Within r2SCAN+rVV10, the reaction Ru(CO)3(tmm·H)* + H2 → Ru(CO)2(tmm·H)(H2)* + CO on β-Si3N4(0001) with 6.0 OH and 6.0 NH per nm², carrying the product of O-H* + Ru(tmm)(CO)3 → O-Ru(CO)3(tmm·H)* (slab cell with a surface area of 1.50 nm²) (remark: the slab has a lower form) is found to have a length of the Ru-H bond created by the reaction, measured in the product of 1.77 Å.

Within r2SCAN+rVV10, the reaction Ru(EtCp)* + H2 → RuH* + EtCpH on methylated amorphous SiO2 (a model of SiOCH), with 2.8 Si-CH3 and 1.4 OH per nm², carrying the product of O-H* + Ru(EtCp)2 → O-Ru(EtCp)* + EtCpH (slab cell with a surface area of 1.45 nm²) (remark: one patch of a glass that a learned potential made; the precursor's own reaction is doubtful; the slab may have a lower form) is found to have a length of the Ru-H bond created by the reaction, measured in the product of 1.57 Å.

The reaction Ru(PhEt)(Et-chd·H)* + H2 → RuH(PhEt)* + Et-chd·H2 on amorphous Al2O3 with 7.2 OH per nm², carrying the product of O-H* + Ru(PhEt)(Et-chd) → O-Ru(PhEt)(Et-chd·H)* (1.11 nm² cell) was studied in r2SCAN+rVV10 (remark: one patch of a glass that a learned potential made; the slab has a lower form), where its length of the Ru-H bond created by the reaction, measured in the product equals 1.60 Å.